{"formula": "Sr2Ag2Al", "sg": "Immm", "xc": "HSE", "DOS near E_F (about ±0.2 eV) [states/eV per atom]": 0.451, "polycrystalline shear modulus in the Voigt-Reuss-Hill approximation [GPa]": 16.35, "Young's modulus (Voigt–Reuss–Hill average) [GPa]": 42.76, "Poisson's ratio (Hill)": 0.308, "speed of sound (longitudinal, polycrystalline) [km s⁻¹]": 3.440, "polycrystalline transverse sound velocity [km s⁻¹]": 1.812}
{"formula": "AlB2-type ZrB2", "sg": "P6/mmm", "case": "+3% shear strain between [0001] and [1-100]", "xc": "r²SCAN", "DOS near E_F (about ±0.2 eV) [states/eV per atom]": 0.104, "direction-averaged Drude plasma frequency [eV]": 4.562, "direction-averaged ρλ [10⁻¹⁶ Ω m²]": 22.63, "strain energy [meV per atom]": 7.369, "shear stress component [GPa]": 7.671}